DFT results

Within transition-state theory on r2SCAN+rVV10, the reaction O-InEt2* + NH3 → O-InEt(NH2)* + C2H6 (co-reactant's ligand exchange; following O-H* + InEt3 → O-InEt2* + C2H6; the grafted In is bonded to one O and one OH of the surface) on OH-terminated α-cristobalite SiO<sub>2</sub>(101) with 4.9 OH nm⁻² as single silanols (in-plane supercell area of 1.63 nm²) (remark: this method missed its lab check on barriers; a lower path may exist) is found to have a common logarithm of the rate coefficient in s⁻¹ for reaction from the adsorbed state at T = 300 °C of 4.5 and a common logarithm of the rate coefficient in s⁻¹ for reaction from the adsorbed state at T = 400 °C of 5.8.
The reaction O-H* + Y(MeCp)3 → O-Y(MeCp)2* + MeCpH (first ligand exchange) on hydroxylated bixbyite Y<sub>2</sub>O<sub>3</sub>(111) surface with a bridging OH density of 3.1 nm⁻² (A = 1.94 nm² per surface cell) was studied in transition-state theory on HSE06-D3(BJ)//r2SCAN+rVV10 (remark: r2SCAN+rVV10 missed its lab check on barriers; a higher saddle may lie on the way; the products lie above the transition state), where its log10 of the rate coefficient in s⁻¹ for crossing the barrier out of the adsorbed state at 100 °C equals -0.4, its log10 of the rate coefficient in s⁻¹ for crossing the barrier out of the adsorbed state at 200 °C equals 2.5, its log10 of the rate coefficient in s⁻¹ for crossing the barrier out of the adsorbed state at 300 °C equals 4.3 and its log10 of the rate coefficient in s⁻¹ for crossing the barrier out of the adsorbed state at 400 °C equals 5.6.
The reaction N-H* + Pt(MeCp)Me3 → N-Pt(MeCp)Me2* + CH4 (first ligand exchange) on β-Si<sub>3</sub>N<sub>4</sub>(0001) terminated with 6.0 NH<sub>2</sub> and 6.0 NH groups per nm² (in-plane supercell area of 1.50 nm²) was studied in transition-state theory on HSE06-D3(BJ)//r2SCAN+rVV10 with a ωB97M-V cluster correction (remark: r2SCAN+rVV10 missed its lab check on barriers), where its common logarithm of the rate coefficient in s⁻¹ for reaction from the adsorbed state at T = 100 °C equals -18.4, its common logarithm of the rate coefficient in s⁻¹ for reaction from the adsorbed state at T = 200 °C equals -11.8, its common logarithm of the rate coefficient in s⁻¹ for reaction from the adsorbed state at T = 300 °C equals -7.6 and its common logarithm of the rate coefficient in s⁻¹ for reaction from the adsorbed state at T = 400 °C equals -4.6.
The reaction AsH2C(CH3)3(g) + CH3* → AsHC(CH3)3* + CH4(g) (exchange with a surface group; the molecule's H atom bonds to the surface group's C atom, and the rest of the molecule stays on the surface) at a surface Al atom on otherwise clean AlSb(110) surface (H on an adjacent Sb, 1.61 nm² surface cell) was studied in transition-state theory on r2SCAN+rVV10 (remark: not checked against measurements), where its log10 of the rate coefficient in s⁻¹ for crossing the barrier out of the adsorbed state at 400 °C equals 3.7, its log10 of the rate coefficient in s⁻¹ for crossing the barrier out of the adsorbed state at 550 °C equals 5.3 and its log10 of the rate coefficient in s⁻¹ for crossing the barrier out of the adsorbed state at 700 °C equals 6.4.